First-principles data

[PET-OMAD-S (machine-learned potential)] trigonal Hg₄SnS₅ in P3m1, trigonal: average volume per atom = 27 Å3/atom
[DFT-PBEsol] orthorhombic Al₂Ta in Fddd, orthorhombic: average volume per atom = 16 Å3/atom
[DFT-PBEsol] SrLi2Pd in Cmcm, on the lattice of SrMg2Pd: N(E) within ~0.2 eV of EF = 0.399 states/eV per atom
[PET-OMat-S (machine-learned potential)] tetragonal BeCaSe₂ in I4̄2d, tetragonal: formation energy per atom = -1.2 eV/atom
[DFT (LDA)] cubic MgPo (magnesium polonide) in F4̄3m, cubic: elastic constant C44 = 13.48 GPa, ν (Hill average) = 0.374, vL (polycrystal) = 2.892 km s⁻¹, polycrystalline shear wave velocity = 1.299 km s⁻¹, Debye temperature from elastic constants = 132.2 K
[rVV10] monoclinic C₄H₁₂Ag₂N₄O₈Pt in P2₁/c, monoclinic, at 2 GPa: CBM effective mass = 1.72 m0
[HSEsol] Nb3In in Pm-3n, +1.5% uniaxial strain along [110]: N(E) within ~0.2 eV of EF = 1.025 states/eV per atom
[rev-vdW-DF2] rhombohedral Po₃P₂ in R3̄m, rhombohedral: N(E) within ~0.2 eV of EF = 0.160 states/eV per atom
[RPA@PBEsol] TaIrNi2 in P4/mmm (remark: doubtful: it includes the strain energy of another functional's geometry): formation energy per atom = -0.5 eV/atom
[rev-vdW-DF2+SOC] tetragonal Co₄FeRe₅ in P4/mmm, tetragonal (remark: doubtful): N(E) within ~0.2 eV of EF = 1.370 states/eV per atom, maximum spin magnetic moment on a single atom = 1.637 μ_B, maximum magnitude of the site-projected orbital moment = 0.134 μ_B
[r²SCAN0] Cs3MnO4 in I-42m: magnetization M = 0.2 μ_B/atom
[DFT (LDA)] rhombohedral SiAs (silicon monoarsenide) in R3m, rhombohedral: incompressibility = 39 GPa
[DFT-r2SCAN] Pd4Cu3Ag2 in Immm: density = 10.65 g/cm³, ⟨dNN⟩ = 2.655 angstrom, lattice parameter a = 3.677 angstrom, lattice constant b = 8.391 angstrom, c = 8.410 angstrom, average distance from the Cu site to its 12 nearest neighbors = 2.727 angstrom
[rVV10] triclinic ordered MoSe₁.₅Te₀.₂₅S₀.₂₅ in P1, triclinic: N(E) within ~0.4 eV of EF = 0.337 states/eV per atom
[DFT-HSE06] LaBiAl2O6 in P4/mmm: calculated band-gap energy = 4.3 eV
[DFT-PBEsol] rhombohedral Zn₂Ag₂Pd in R3̄m, rhombohedral: N(E) within ~0.2 eV of EF = 0.233 states/eV per atom